Calculated properties

Compound; Symmetry; System; measured; Theory; Result
CuZnMg2O4; Pm, no. 6; -; -; r2SCAN; net magnetic moment 0.1 μB/atom
thortveitite (Sc2Si2O7); C2/m; -; refractive index 1.809 (thortveitite, single crystal, at 589 nm, greatest principal value); PBEsol; "mean electronic relative permittivity 3.596; long-wavelength refractive index (mean over directions) 1.896"
ZB InP(110) surface; -; slab thickness = 10.4 Å; surface energy 0.86 J/m² ((110) face, fracture surface energy); r2SCAN; surface energy 0.7 J/m2
Sn3Ge3P5N3; P-6, no. 174; -; -; revPBE; density of states within about 0.4 eV of the Fermi level 0.234 states/eV per atom